Calculated properties

C13H10NO2P (C2) by r2SCAN+rVV10 -> per-atom electron population of the occupied C(2p) states 2.8, VBM-referenced center of mass of the occupied C 2p partial DOS -4.03 eV, per-atom electron population of the occupied H(1s) states 0.7, VBM-referenced center of mass of the occupied H 1s partial DOS -5.19 eV, per-atom electron population of the occupied P(3p) states 1.7, VBM-referenced center of mass of the occupied P 3p partial DOS -5.39 eV
C2H8Ag2ClN5O3S2 (P-1) by r2SCAN+rVV10 -> per-atom electron population of the occupied Cl(3p) states 5.6, VBM-referenced center of mass of the occupied Cl 3p partial DOS -2.39 eV
Ti10CrBi4Sb (I422) by r2SCAN meta-GGA -> per-atom electron population of the occupied Ti(3d) states 3.0, occupied Ti 3d band center relative to the Fermi level -1.40 eV, per-atom electron population of the occupied Cr(3d) states 5.1, occupied Cr 3d band center relative to the Fermi level -1.98 eV, per-atom electron population of the occupied Bi(6s) states 1.6, occupied Bi 6s band center relative to the Fermi level -11.95 eV
Ca2Rh3P3 (Immm) by r2SCAN meta-GGA -> per-atom electron population of the occupied Rh(4d) states 8.4, occupied Rh 4d band center relative to the Fermi level -2.90 eV, per-atom electron population of the occupied P(3p) states 3.8, occupied P 3p band center relative to the Fermi level -4.40 eV